BAlAs2 (space group Pmm2), -1.5% equibiaxial strain in (001) by PET-OMat-S+D3(BJ) (machine-learned potential) => energy difference ΔE with respect to the unstrained lattice 4.129 meV atom⁻¹, mean biaxial stress (tension positive) -2.540 GPa